First-principles data

compound  system  theory  remark  result
aminated monoclinic HfO2(001) with 3.8 × 10¹⁴ cm⁻² bridging NH2 and 3.8 × 10¹⁴ cm⁻² bridging OH  MoCl5 adsorbed, simulation cell cross-section 1.06 nm²  optB88-vdW//r²SCAN+rVV10  not checked against measurements; the adsorbed molecule has a nearly broken bond; the slab has a lower form  molecular adsorption energy (negative if bound) -1.75 eV
bare Ru(0001)  reaction Ir(MeCp)(chd) → Ir(MeCp)* + chd* (Ir(MeCp)(chd) = (1,3-cyclohexadiene)(methylcyclopentadienyl)iridium), 1.01 nm² cell  r²SCAN+rVV10  this method missed its lab check on barriers; crowded by its periodic images; the adsorbed molecule has a nearly broken bond; the saddle covers only part of the step  activation barrier (from the adsorbed state) 1.55 eV
amorphous SiO2 with 4.1 OH/nm²  reaction [C6H5O]* + MoCl5 → Cl* + [C6H5O]MoCl4 at a full inhibitor layer of phenol (bound by phenol + OH* → C6H5O* + H2O; 4.1 per nm²), less one molecule per cell,, simulation cell cross-section 1.45 nm²  r²SCAN+rVV10  not checked against measurements; an unconfirmed saddle; one patch of a glass that a learned potential made; the slab has a lower form  transition-state energy (relative to the separated reactants) 0.73 eV; activation barrier (from the adsorbed state) 1.47 eV
bare TiN(100) slab  reaction Mo(CO)6 → MoC6O6* (in which its C bonds to the surface's N), 1.16 nm² surface unit cell, gas-phase pressure of 10 Pa  transition-state theory on optB88-vdW//r²SCAN+rVV10  r2SCAN+rVV10 missed its lab check on sticking probabilities; the product can fall back, so it assumes a further step that takes 1 s; with estimated vibrations  log10 of the net rate per site in s⁻¹, ignoring competing reactions (150 °C) -2.9; log10 of the net rate per site in s⁻¹, ignoring competing reactions (250 °C) -5.2; log10 of the net rate per site in s⁻¹, ignoring competing reactions (350 °C) -6.9; log10 of the net rate per site in s⁻¹, ignoring competing reactions (450 °C) -8.1
W(110) (clean surface)  H2 adsorbed on a full inhibitor layer of ethanethiol (bound by EtSH → C2H5S* + ½ H2; 6.1 per nm²), simulation cell cross-section 1.48 nm²  r²SCAN+rVV10  -  shortest distance from the molecule's H to the surface's C 3.23 Å; net Bader charge of the adsorbed molecule 0.00 e
Cu(100) (clean surface)  reaction [C4H9S]* + HfCl4 → Cl* + [C4H9S]HfCl3 at a full inhibitor layer of butanethiol (bound by BuSH → C4H9S* + ½ H2; 5.9 per nm²), less one molecule per cell,, 1.01 nm² surface unit cell, gas-phase pressure of 10 Pa  transition-state theory on r²SCAN+rVV10  not checked against measurements; from a constrained structure, not a true saddle; the reference layer relaxed to a lower form; the top may be a constrained point on the way into the layer; with estimated vibrations  log10 of the net rate per site in s⁻¹, ignoring competing reactions (150 °C) -3.4; log10 of the net rate per site in s⁻¹, ignoring competing reactions (250 °C) -2.6; log10 of the net rate per site in s⁻¹, ignoring competing reactions (350 °C) -2.1